Within DFT-HSE06, Se on W's site in 3R-WSe2 (R3m) is found to have an E(1+/0) - E_VBM of 0.05 eV, an E_CBM - E(1+/0) of 1.49 eV, an E(0/1−) - E_VBM of 0.77 eV, an E_CBM - E(0/1−) of 0.78 eV, an E(1−/2−) - E_VBM of 1.34 eV and an E_CBM - E(1−/2−) of 0.20 eV.
Within DFT-HSE06, W on Sr's site in Sr3W2O9 (C2/c) (site 4e at 0 0.24 0.25) is found to have an E(3+/2+) - E_VBM of 3.64 eV and an E_CBM - E(3+/2+) of 0.66 eV.
A Pb_i center in PbTi2O6 (C2/m) was studied in r²SCAN with HSE06 band edges (remark: further charges may be stable), where its E(1+/0) - E_VBM equals 2.21 eV.
Within r²SCAN with HSE06 band edges, a Co_Ge center in pseudowollastonite-type barium germanate (site (0.12, 0.46, 0.25), multiplicity 8, Wyckoff letter f) is found to have an E(2+/1+) - E_VBM of 0.37 eV.